Computed values

[MACE-MPA-0 (machine-learned potential)] Mn6NiBi2 (P-62m, no. 189) (remark: doubtful: it relaxed to a cell whose proportions differ from the given one's by over 8%): volume = 17.0 A^3/atom